compound; symmetry; method; magnetic moment [μ_B/atom]; measured
BiGeTe3; R-3, #148; r2SCAN+D4; 0.00; -
cubic lanthanum titanium trioxide; -; r²SCAN; 0.00; LaTiO3 (phase not stated): saturation moment per atom 0.0014 μB (polycrystal, 4.2 K, weak ferromagnet, approximate value)
Cs2WBr6; I4/mmm; r²SCAN; 0.00; -
BiScO4; Cmmm; r²SCAN; 0.00; -